{"compound": "ordered Hf0.5Zr0.5O2", "space_group": "Pc", "system": "Ga_Hf–C_O center, polar o-phase, (001) planes stacked Hf/Zr/Hf/Zr, q = -3, O site with 2 × d(Hf–O) of 2.12–2.24 Å and 2 × d(Zr–O) of 2.15–2.26 Å", "method": "r2SCAN", "net atomic charge from Bader analysis for one O atom 2.3 Å from the center of the defect [e]": -1.32, "net atomic charge from Bader analysis for one O atom 2.4 Å from the center of the defect [e]": -1.31, "net atomic charge from Bader analysis for one O atom 2.5 Å from the center of the defect [e]": -1.32, "net atomic charge from Bader analysis for one O atom 2.6 Å from the center of the defect [e]": -1.29, "net atomic charge from Bader analysis for one Zr atom 2.6 Å from the center of the defect [e]": 2.48, "net atomic charge from Bader analysis for one O atom 2.8 Å from the center of the defect [e]": -1.33}
{"compound": "(0001)-oriented α-Al2O3 with its surface hydroxylated to 15.3 bridging OH per nm²", "system": "surface O atom (bonded to H and 2 Al, and to Al of the adsorbate; 0.1 Å above the adsorbate-free surface's top heavy atom) beside the adsorbed product of the step (O)2AlMe* + H2O → (O)2Al(OH)* + CH4 (earlier: AlMe3 monomer binds at O-H and loses Me as CH4, then the grafted group loses Me as CH4 to another O-H), coverage 0.73 × 10¹⁴ cm⁻²", "method": "r2SCAN on r2SCAN+rVV10 geometries", "remark": "the product may have lower forms", "ground-state partial charge on O from Bader analysis [e]": -1.50, "Bader atomic charge q(O) in the core-hole final state, hole charge counted [e]": -0.97}
{"compound": "hydroxyl-covered anatase TiO2(001) with a terminal OH density of 4.7 × 10¹⁴ cm⁻²", "system": "O atom (bonded to Mo, and to Ti of the surface) of intact adsorbed MoO2Cl2, coverage 0.78 × 10¹⁴ cm⁻²", "method": "r2SCAN on r2SCAN+rVV10 geometries", "remark": "the real surface's full reconstruction is left out", "ground-state partial charge on O from Bader analysis [e]": -0.94, "Bader atomic charge q(O) in the core-hole final state, hole charge counted [e]": -0.63, "Bader electrons gained by the adsorbate upon core-hole creation (overestimates the charge transfer)": 0.28}
{"compound": "monoclinic hafnia", "system": "Ta_Hf–C_O center, O site (4 × Hf, 2.14–2.25 Å), q = -1", "method": "r2SCAN", "O Bader charge averaged over 2 atoms of the type with the lower signed value among 2 types 2.3 Å from the defect center [e]": -1.33, "net Bader charge of one oxygen atom located 2.3 Å from the center of the defect, for the higher-valued of 2 kinds of site there [e]": -1.27, "net atomic charge from Bader analysis for one O atom 2.6 Å from the center of the defect [e]": -1.28, "net atomic charge from Bader analysis for one Hf atom 2.6 Å from the center of the defect [e]": 2.53, "net atomic charge from Bader analysis for one Hf atom 2.7 Å from the center of the defect [e]": 2.55, "net atomic charge from Bader analysis for one O atom 2.7 Å from the center of the defect [e]": -1.34}
{"compound": "clean m-ZrO2(-111)", "system": "O atom (bonded to N, and to Zr of the surface) of intact adsorbed N2O, coverage 0.75 × 10¹⁴ cm⁻²", "method": "r2SCAN on r2SCAN+rVV10 geometries", "ground-state partial charge on O from Bader analysis [e]": -0.43}
{"compound": "bare GaN(10-10)", "system": "O atom (bonded to C; O-C 1.14 Å; one of 2 alike) of intact adsorbed W(CO)6, coverage 1.01 per nm²", "method": "r2SCAN on r2SCAN+rVV10 geometries", "remark": "at best metastable, as a reacted form is lower", "ground-state partial charge on O from Bader analysis [e]": -1.12}
{"compound": "hafnon (hafnium orthosilicate)", "system": "V_O–V_O center, charge state -2", "method": "r2SCAN", "remark": "the vacancy's electrons may be shared out unevenly", "net atomic charge from Bader analysis for one O atom 4.2 Å from the center of the defect [e]": -1.49}
{"compound": "a-SiO2 with 2.1 OSiMe3/nm² and 2.1 OH/nm²", "system": "surface O atom (bonded to H and Si, and to Hf of the adsorbate; donating an H bond to O; 2.7 Å below the adsorbate-free surface's top heavy atom; one of 2 alike) beside intact adsorbed HfBr4, coverage 0.69 × 10¹⁴ cm⁻²", "method": "r2SCAN on r2SCAN+rVV10 geometries", "remark": "one small patch, and a learned potential made the glass; the surface is metastable, as it has a lower form", "ground-state partial charge on O from Bader analysis [e]": -1.53, "Bader atomic charge q(O) in the core-hole final state, hole charge counted [e]": -0.91}
{"compound": "argutite (germania)", "system": "point defect Os_Ge, charge state +2", "method": "r2SCAN", "O Bader charge averaged over 6 atoms located 1.9 Å from the center of the defect [e]": -1.08, "Ge Bader charge averaged over 2 atoms located 3.0 Å from the center of the defect [e]": 2.58, "O Bader charge averaged over 4 atoms located 3.3 Å from the center of the defect [e]": -1.28, "O Bader charge averaged over 3 atoms located 3.5 Å from the center of the defect [e]": -1.28, "Ge Bader charge averaged over 2 atoms located 3.5 Å from the center of the defect [e]": 2.59}
{"compound": "cubic yttria", "space_group": "Ia-3", "system": "O_i–Zr_Y center, charge +1, on the Y site with 6 O at 2.25 to 2.33 Å, atom: O with 1 O at 1.48 Å, 1 Zr at 2.14 Å and 2 Y at 2.28 to 2.45 Å, part of the defect", "method": "r2SCAN", "ground-state q_Bader(O) [e]": -0.74, "defect-induced change in the Bader charge on oxygen [e]": 0.73}
{"compound": "beta-Ga2O3", "space_group": "C2/m", "system": "Zn on Ga's site next to a vacancy of O, charge -1, on the O site with 3 Ga at 1.84 to 1.94 Å and the Ga site with 6 O at 1.94 to 2.07 Å", "method": "r2SCAN", "remark": "the vacancy's electrons may be shared out unevenly", "O Bader charge averaged over 2 atoms located 2.3 Å from the center of the defect [e]": -1.29, "Ga Bader charge averaged over 2 atoms located 2.3 Å from the center of the defect [e]": 1.31, "O Bader charge averaged over 2 atoms located 2.4 Å from the center of the defect [e]": -1.30, "net atomic charge from Bader analysis for one O atom 2.9 Å from the center of the defect [e]": -1.31, "net atomic charge from Bader analysis for one O atom 3.0 Å from the center of the defect [e]": -1.31, "O Bader charge averaged over 3 atoms located 3.1 Å from the center of the defect [e]": -1.30}
{"compound": "clean (111) surface of Cu2O", "system": "surface O atom (bonded to H and 3 Cu; donating an H bond to O; 0.4 Å below the adsorbate-free surface's top heavy atom) beside reacted 2,2,6,6-tetramethyl-3,5-heptanedione (enol) (split into C11H19O2 (on Cu) and H (on O)), coverage 0.81 × 10¹⁴ cm⁻²", "method": "r2SCAN on r2SCAN+rVV10 geometries", "remark": "another termination may be more stable; the surface is metastable, as it has a lower form; includes a rearrangement of the slab; other products may be lower", "ground-state partial charge on O from Bader analysis [e]": -1.24, "Bader atomic charge q(O) in the core-hole final state, hole charge counted [e]": -0.86}
{"compound": "clean (111) surface of nickel", "system": "O atom (in ClMoO2; bonded to Mo, and to 2 Ni of the surface) of reacted MoO2Cl2 (split into ClMoO2 (on Ni) and Cl (on Ni)), coverage 1.20 × 10¹⁴ cm⁻²", "method": "r2SCAN on r2SCAN+rVV10 geometries", "remark": "other products may be lower", "ground-state partial charge on O from Bader analysis [e]": -0.96, "Bader atomic charge q(O) in the core-hole final state, hole charge counted [e]": -0.69, "Bader electrons gained by the adsorbate upon core-hole creation (overestimates the charge transfer)": 0.84}
{"compound": "rock salt magnesia", "system": "Ga_Mg–B_Mg center, charge +2, atom: O with 1 B at 1.41 Å and 4 Mg at 2.18 to 2.24 Å, 1.4 Å from the defect", "method": "r2SCAN", "ground-state q_Bader(O) [e]": -1.67, "defect-induced change in the Bader charge on oxygen [e]": 0.00}
{"compound": "OH/H-terminated Ge(100)-(2×1) (one of each per dimer, all OH on the same side of the dimer row)", "system": "O atom (in C9H21O3Ti; bonded to C and Ti; one of 3 alike) of the adsorbed product of the step O-H* + Ti(OiPr)4 → O-Ti(OiPr)3* + iPrOH, coverage 0.78 × 10¹⁴ cm⁻²", "method": "r2SCAN on r2SCAN+rVV10 geometries", "remark": "the product may have lower forms", "ground-state partial charge on O from Bader analysis [e]": -1.17, "Bader atomic charge q(O) in the core-hole final state, hole charge counted [e]": -0.70, "Bader electrons gained by the adsorbate upon core-hole creation (overestimates the charge transfer)": 0.18, "range of initial-state O 1s core-level shifts among like atoms (max − min) [eV]": 0.12}
{"compound": "OH/H-terminated Si(100)-(2×1) (one of each per dimer, all OH on the same side of the dimer row)", "system": "surface O atom (bonded to Si, and to Ga of the adsorbate; level with the adsorbate-free surface's top heavy atom) beside the adsorbed product of the step O-H* + GaMe3 → O-GaMe2* + CH4, coverage 0.85 × 10¹⁴ cm⁻²", "method": "r2SCAN on r2SCAN+rVV10 geometries", "remark": "the surface is metastable, as it has a lower form; the product may have lower forms", "ground-state partial charge on O from Bader analysis [e]": -1.50, "Bader atomic charge q(O) in the core-hole final state, hole charge counted [e]": -0.88}
{"compound": "hexagonal lanthana", "system": "F_O–Al_La center, +1 charge state, on the 6-fold coordinated O site (O–La = 2.73 Å)", "method": "r2SCAN", "net atomic charge from Bader analysis for one O atom 3.5 Å from the center of the defect [e]": -1.37, "O Bader charge averaged over 2 atoms located 3.6 Å from the center of the defect [e]": -1.41, "La Bader charge averaged over 2 atoms located 4.1 Å from the center of the defect [e]": 2.10, "net atomic charge from Bader analysis for one La atom 4.3 Å from the center of the defect [e]": 2.11, "O Bader charge averaged over 2 atoms located 4.3 Å from the center of the defect [e]": -1.37, "La Bader charge averaged over 2 atoms located 5.0 Å from the center of the defect [e]": 2.11}
{"compound": "sinoite (disilicon dinitride oxide)", "system": "vanadium on the silicon site, charge +1, atom: O with 1 Si at 1.65 Å and 1 V at 1.73 Å, 1.7 Å from the defect", "method": "r2SCAN", "ground-state q_Bader(O) [e]": -1.28, "defect-induced change in the Bader charge on oxygen [e]": 0.36}
{"compound": "clean (111) surface of palladium", "system": "O atom (bonded to C, and to Pd of the surface) of intact adsorbed HCOOH, coverage 0.95 × 10¹⁴ cm⁻²", "method": "r2SCAN on r2SCAN+rVV10 geometries", "ground-state partial charge on O from Bader analysis [e]": -1.16, "Bader atomic charge q(O) in the core-hole final state, hole charge counted [e]": -0.72, "Bader electrons gained by the adsorbate upon core-hole creation (overestimates the charge transfer)": 0.57}
{"compound": "clean wurtzite ZnO(10-10)", "system": "surface O atom (bonded to 4 Zn; level with the adsorbate-free surface's top heavy atom) beside reacted ClF3 (split into ClF2 (on O and Zn) and F (on Zn)), coverage 0.75 × 10¹⁴ cm⁻²", "method": "r2SCAN on r2SCAN+rVV10 geometries", "remark": "other products may be lower", "ground-state partial charge on O from Bader analysis [e]": -1.25, "Bader atomic charge q(O) in the core-hole final state, hole charge counted [e]": -0.79}
{"compound": "clean (110) surface of molybdenum", "system": "O atom (bonded to C and Si) of intact adsorbed SiPh(OMe)3, coverage 0.65 × 10¹⁴ cm⁻²", "method": "r2SCAN on r2SCAN+rVV10 geometries", "ground-state partial charge on O from Bader analysis [e]": -1.39}
{"compound": "amorphous InGaZnO4 with 6.9 OH per nm²", "system": "O atom (in C6H14O2Ti; bonded to C and Ti; one of 2 alike) of the adsorbed product of the step O-H* + O-Ti(OiPr)3* → (O)2Ti(OiPr)2* + iPrOH (earlier: Ti(OiPr)4 binds at O-H and loses OiPr as iPrOH), coverage 0.86 per nm²", "method": "r2SCAN on r2SCAN+rVV10 geometries", "remark": "one small patch, and a learned potential made the glass; the surface is metastable, as it has a lower form; the product may have lower forms", "ground-state partial charge on O from Bader analysis [e]": -1.17, "Bader atomic charge q(O) in the core-hole final state, hole charge counted [e]": -0.70, "Bader electrons gained by the adsorbate upon core-hole creation (overestimates the charge transfer)": 0.26, "range of initial-state O 1s core-level shifts among like atoms (max − min) [eV]": 0.11}
{"compound": "bare W(110)", "system": "O atom (in C4O4W; bonded to C, and to 3 W of the surface) of the adsorbed product of the step W(CO)5* → W(CO)4* + CO* (earlier: W(CO)6 dissociates at its bond to CO), coverage 0.88 per nm²", "method": "r2SCAN on r2SCAN+rVV10 geometries", "remark": "the product may have lower forms", "ground-state partial charge on O from Bader analysis [e]": -1.15, "Bader atomic charge q(O) in the core-hole final state, hole charge counted [e]": -0.77, "Bader electrons gained by the adsorbate upon core-hole creation (overestimates the charge transfer)": 0.80}
{"compound": "clean (111) surface of aluminum", "system": "O atom (in CO; bonded to C; O-C 1.21 Å) of the adsorbed product of the step Co(C5H5)(CO)* → Co(C5H5)* + CO* (earlier: CoCp(CO)2 dissociates at its bond to CO), coverage 0.91 × 10¹⁴ cm⁻²", "method": "r2SCAN on r2SCAN+rVV10 geometries", "remark": "the product may have lower forms", "ground-state partial charge on O from Bader analysis [e]": -1.12, "Bader atomic charge q(O) in the core-hole final state, hole charge counted [e]": -0.76, "Bader electrons gained by the adsorbate upon core-hole creation (overestimates the charge transfer)": 1.14}